Computed values

Q: What does a mean-field microkinetic model on rev-vdW-DF2 (worse than guessing on published processes) give for thermal ALD Co from (C5H5)Co(CO)2 and NH3 on Co(0001) substrates (doses: 10 Pa for 2 s then 100 Pa for 10 s, with 5 s purges) (remark: this model missed its lab check; may miss an oxide, with no Hubbard U; the model has no sink for the precursor's carbon, so any that stays limits growth; saturation is unsure, as dense layers rebuild the surface; self-limited growth, with solid C favoured)?
A: The net per-cycle Co growth at 400 °C is 3.3 atoms/nm².

Task: estimate the result of a mean-field microkinetic model on rev-vdW-DF2 (worse than guessing on published processes) for thermal ALD of CoSi2 on Co/Si-terminated CoSi2(110) from Co(EtCp)2, then Si3H8 (doses: 10 Pa for 2 s then 100 Pa for 10 s, with 5 s purges) (remark: this model missed its lab check; growth from the precursor alone may be false; the model has no sink for the precursor's carbon, so any that stays limits growth; no growth of CoSi2, with solid C favoured; that may be false, as this functional puts deposition too far uphill).
Answer: net per-cycle Co growth at 300 °C 0.00 atoms/nm², net per-cycle Si growth at 300 °C 0.00 atoms/nm², net per-cycle Co growth at 400 °C 0.00 atoms/nm² and net per-cycle Si growth at 400 °C 0.00 atoms/nm²